Task: estimate the r²SCAN result for NiSn in No. 12.
Answer: energy of formation -0.19 eV per atom
As measured, NiSn (phase not stated) has a formation enthalpy of -62.7 kJ/mol (298 K).